Calculated properties

## SnGeS4 [Cmmm]
HSEsol results
V/N: 20.9 A^3/atom